{"formula": "beta-Ga2O3", "sg": "C2/m", "case": "Be on Ga's site next to a vacancy of O", "xc": "r2SCAN meta-GGA", "(+1/-1) thermodynamic transition level above the valence band edge [eV]": 2.64}
{"formula": "tetragonal Cd1 Ge2 P4 Zn1", "sg": "I-4", "case": "missing P atom", "xc": "DD-RSH-CAM", "(+1/0) thermodynamic transition level above the valence band edge [eV]": 0.52, "(+1/0) thermodynamic transition level below the conduction band edge [eV]": 1.40, "(0/-1) thermodynamic transition level above the valence band edge [eV]": 0.78, "(0/-1) thermodynamic transition level below the conduction band edge [eV]": 1.14}
{"formula": "cubic Ni2 O7 Sc2", "sg": "Fd-3m", "case": "F substituting for O, frac. coords [0.34, 0.12, 0.12], Wyckoff symbol 48f", "xc": "r2SCAN with HSE06 band edges", "remark": "further charges may be stable", "(+1/0) thermodynamic transition level above the valence band edge [eV]": 1.63, "(+1/0) thermodynamic transition level below the conduction band edge [eV]": 0.37}
{"formula": "alpha-quartz GeO2", "sg": "P3_121", "case": "Al substituting for Ge paired with Y substituting for Ge", "xc": "PBE0", "remark": "Al_Ge–Y_Ge can rearrange into a lower defect", "(0/-1) thermodynamic transition level above the valence band edge [eV]": 3.20, "(-1/-2) thermodynamic transition level above the valence band edge [eV]": 3.44}
{"formula": "laurite (RuS2)", "case": "missing S atom", "xc": "HSE06 hybrid DFT", "(+2/+1) thermodynamic transition level above the valence band edge [eV]": 0.46, "(+2/+1) thermodynamic transition level below the conduction band edge [eV]": 1.27, "(+1/0) thermodynamic transition level above the valence band edge [eV]": 0.64, "(+1/0) thermodynamic transition level below the conduction band edge [eV]": 1.10}
{"formula": "orthorhombic K1 Na1 S1", "sg": "Pnma", "case": "H in an interstitial position", "xc": "DD-RSH-CAM", "(+1/-1) thermodynamic transition level above the valence band edge [eV]": 3.39, "(+1/-1) thermodynamic transition level below the conduction band edge [eV]": 1.50}
{"formula": "tetragonal YSF", "case": "H in an interstitial position", "xc": "r2SCAN with HSE06 band edges", "(+1/0) thermodynamic transition level above the valence band edge [eV]": 2.26, "(+1/0) thermodynamic transition level below the conduction band edge [eV]": 0.02}
{"formula": "monoclinic Ba3 In2 P4", "sg": "C2/c", "case": "H in an interstitial position", "xc": "r2SCAN+rVV10 with HSE06 band edges", "(+1/-1) thermodynamic transition level above the valence band edge [eV]": 0.71, "(+1/-1) thermodynamic transition level below the conduction band edge [eV]": 1.11}
{"formula": "rock-salt CdS", "case": "Li substituting for Cd", "xc": "r2SCAN with HSE06 band edges", "(+1/-1) thermodynamic transition level above the valence band edge [eV]": 0.25, "(+1/-1) thermodynamic transition level below the conduction band edge [eV]": 0.98}
{"formula": "cubic Ca6 O8 Sn1", "sg": "Fm-3m", "case": "O self-interstitial", "xc": "HSE06 hybrid DFT", "(+2/+1) thermodynamic transition level above the valence band edge [eV]": 0.26, "(+2/+1) thermodynamic transition level below the conduction band edge [eV]": 4.64, "(+1/0) thermodynamic transition level above the valence band edge [eV]": 1.00, "(+1/0) thermodynamic transition level below the conduction band edge [eV]": 3.91, "(0/-1) thermodynamic transition level above the valence band edge [eV]": 3.46, "(0/-1) thermodynamic transition level below the conduction band edge [eV]": 1.45}
{"formula": "Cu2O", "sg": "Pn-3m", "case": "Zn on Cu's site next to Zn on Cu's site", "xc": "r2SCAN meta-GGA", "(+2/+1) thermodynamic transition level above the valence band edge [eV]": -0.05, "(+1/0) thermodynamic transition level above the valence band edge [eV]": 0.04}
{"formula": "tetragonal Ge1 Hf1 O4", "sg": "I4_1/a", "case": "Cl substituting for O", "xc": "r2SCAN with HSE06 band edges", "(+1/-1) thermodynamic transition level above the valence band edge [eV]": 4.75, "(+1/-1) thermodynamic transition level below the conduction band edge [eV]": 1.46}